Simulation summary

HISS gives a (110)-oriented film of platinum silicide (PtSi) (thickness t ≈ 8 Å) a DOS within ~0.2 eV of E$_F$ of 0.204 states/eV per atom.